Calculated properties

YCo2Ga2 [I4/mmm]; PET-OMat-S (machine-learned potential); bulk elastic modulus 112 GPa